Calculated properties

trigonal SrMgCu2Zn2 (P-3m1) / PET-OMAD-S (machine-learned potential) / volume 18.9 Å³/atom
tetragonal CuAgIn2Se4 (I-4) / LDA / volume 25.1 Å³/atom
monoclinic CuNiGe3O8 (Cm) / PBEsol / volume 10.3 Å³/atom
monoclinic Pb2SnSeTe2 (C2) / PBEsol (remark: doubtful: it relaxed to a cell whose proportions differ from the given one's by over 8%) / volume 30.9 Å³/atom